HISS predicts that nitrogen on the oxygen site near the interface of a-Al2O3 on a-InGa3Zn2O8 (at a depth of 2.5 Å in amorphous InGa3Zn2O8 from interface 1) (remark: one site in one model; a metastable level in HSE06; the glass itself may hold the carrier; includes a wider rearrangement of the stack; an unsure charge correction; the same calculation in HSE06 missed its lab check) has a thermodynamic transition level ε(+5/+4) relative to the valence band maximum of amorphous InGa3Zn2O8 of 3.04 eV, a thermodynamic transition level ε(+4/+3) relative to the valence band maximum of amorphous InGa3Zn2O8 of 3.19 eV and a thermodynamic transition level ε(+2/+1) relative to the valence band maximum of amorphous InGa3Zn2O8 of 2.97 eV.
HISS predicts that magnesium on the gallium site near the interface of a-HfO2 on a-InGa3Zn2O8 (site in the amorphous InGa3Zn2O8 film, 0.5 Å off interface 2, CN = 4 (O)) (remark: one site in one model; involves a charge at which the stack's own anions bond to each other; the same calculation in HSE06 missed its lab check) has a thermodynamic transition level ε(+1/-1) relative to the valence band maximum of amorphous InGa3Zn2O8 of 1.95 eV.